With r2SCAN, we obtain for Zr5AgIn3 [P63/mcm] an unscreened plasma frequency of 2.82 eV, a Fermi velocity vF (rms) of 2.65 ×10⁵ m/s, a resistivity–mean free path product (ρλ) of 18.4 ×10⁻¹⁶ Ω m², a minimum plasma frequency of 2.09 eV, a maximum plasma frequency of 3.88 eV and a ρ × λ (best axis) of 9.99 ×10⁻¹⁶ Ω m².

With r2SCAN, we obtain for orthorhombic Zr₆AgC₄ [Cmcm, orthorhombic] an unscreened plasma frequency of 2.34 eV, a Fermi velocity vF (rms) of 2.89 ×10⁵ m/s, a resistivity–mean free path product (ρλ) of 28.3 ×10⁻¹⁶ Ω m², a minimum plasma frequency of 1.61 eV, a maximum plasma frequency of 2.85 eV and a ρ × λ (best axis) of 19.6 ×10⁻¹⁶ Ω m².

With r2SCAN, we obtain for trigonal VW₄Mo [P-3m1, trigonal] an unscreened plasma frequency of 6.71 eV, a Fermi velocity vF (rms) of 8.33 ×10⁵ m/s, a resistivity–mean free path product (ρλ) of 9.57 ×10⁻¹⁶ Ω m², a minimum plasma frequency of 6.32 eV, a maximum plasma frequency of 6.90 eV and a ρ × λ (best axis) of 9.29 ×10⁻¹⁶ Ω m².

Calculations on Ag4Zn5Ga [P4/mmm] with r2SCAN yield an unscreened plasma frequency of 8.17 eV, a Fermi velocity vF (rms) of 12.0 ×10⁵ m/s, a resistivity–mean free path product (ρλ) of 9.69 ×10⁻¹⁶ Ω m², a minimum plasma frequency of 7.91 eV, a maximum plasma frequency of 8.30 eV and a ρ × λ (best axis) of 9.14 ×10⁻¹⁶ Ω m².